{"compound": "(001)-oriented Al3NiY surface", "space_group": "Pnma", "system": "d_slab = 15.8 Å", "method": "HSEsol", "WF [eV]": 3.00}
{"compound": "Fe2BaH6", "system": "(10-11) thin film, ~9 Å thick, indexed on the ordered crystal's axes, outermost H replaced by F", "method": "vdW-DF-cx", "WF [eV]": 4.16}
{"compound": "Pt5In", "space_group": "C2/m", "system": "(100) surface, 9.2 Å film", "method": "r²SCAN", "WF [eV]": 5.31}
{"compound": "(10-10)-oriented AuRh4Ti3 surface", "space_group": "R-3m", "system": "d_slab = 5.0 Å", "method": "r²SCAN", "WF [eV]": 4.15}
{"compound": "(100)-oriented AgRhTe4 surface", "space_group": "P2/m", "system": "d_slab = 5.1 Å", "method": "PBEsol", "remark": "doubtful", "WF [eV]": 4.79}
{"compound": "(001)-oriented ZnAgNiLa2 surface", "space_group": "P21/m", "system": "d_slab = 13.8 Å", "method": "PBEsol", "WF [eV]": 3.03}
{"compound": "(110)-oriented Nb2Ta9 surface", "space_group": "C2/m", "system": "d_slab = 8.9 Å", "method": "HSE06", "WF [eV]": 4.13}
{"compound": "(100)-oriented B3N2As surface", "space_group": "I-4m2", "system": "d_slab = 4.2 Å", "method": "HSE06", "remark": "doubtful: the run may have ended in a false, metastable or unconverged electronic or spin state", "WF [eV]": 4.62}
{"compound": "(100)-oriented ScYSb surface", "space_group": "P4/nmm", "system": "d_slab = 8.6 Å", "method": "MS-PBEl", "WF [eV]": 3.40}
{"compound": "(110)-oriented FeRuZrSc surface", "space_group": "F-43m", "system": "d_slab = 6.7 Å", "method": "r²SCAN", "WF [eV]": 4.27}
{"compound": "La2SeSTe4", "system": "neutral lanthanum vacancy (next to 4 S, 1 Se and 4 Te) in a sheet, 32-atom supercell", "method": "r²SCAN", "remark": "doubtful", "WF [eV]": 5.34}
{"compound": "(100)-oriented Ag5Se2S surface", "space_group": "Imm2", "system": "d_slab = 8.8 Å", "method": "LDA", "remark": "doubtful: the cells may differ in a second way, such as a distortion that only some of them made, so their differences needn't come from the stated change", "WF [eV]": 5.48}
{"compound": "(10-10)-oriented Al3CrLa3Ge2 surface", "space_group": "P-62m", "system": "d_slab = 12.4 Å", "method": "PBEsol", "WF [eV]": 2.78}
{"compound": "GaIn7Se8", "system": "neutral indium vacancy (site 3 of 3) in a sheet, 32-atom supercell", "method": "r2SCAN+D3(BJ)", "remark": "doubtful", "WF [eV]": 5.92}
{"compound": "YCoGa", "space_group": "P-62m", "system": "(10-10) surface, 6.0 Å film", "method": "HSE12s", "WF [eV]": 3.07}
{"compound": "(10-11)-oriented Sn4Mn6LaGe2 surface", "space_group": "P6/mmm", "system": "d_slab = 8.1 Å", "method": "LDA", "WF [eV]": 4.51}
{"compound": "(010)-oriented Ni3Y2B6 surface", "space_group": "Cmmm", "system": "d_slab = 12.9 Å", "method": "r²SCAN", "WF [eV]": 3.22}
{"compound": "Sn2TaS4Se2", "space_group": "C2/m", "system": "isolated sheet, N = 2 layers", "method": "HSE06+D3(BJ)", "WF [eV]": 5.42}
{"compound": "SnPt2Se6", "system": "In substituting for Sn in a sheet, 1 in 4", "method": "PBEsol", "WF [eV]": 5.77}
{"compound": "(110)-oriented Ag2W5 surface", "space_group": "C2/m", "system": "d_slab = 4.4 Å", "method": "HISS", "WF [eV]": 4.42}
{"compound": "CoPTe", "space_group": "Pca21", "system": "(100) surface, 11.6 Å film", "method": "PBEsol", "WF [eV]": 4.70}
{"compound": "(11-20)-oriented RhMg2Sr surface", "space_group": "R3m", "system": "d_slab = 4.6 Å", "method": "r2SCAN+SOC", "WF [eV]": 3.13}
{"compound": "(001)-oriented AgNbHf surface", "space_group": "P4/nmm", "system": "d_slab = 9.6 Å", "method": "r²SCAN", "WF [eV]": 3.86}
{"compound": "FeCoTe4", "space_group": "P2/m", "system": "sheet, 1 layer", "method": "r2SCAN+rVV10", "WF [eV]": 4.95}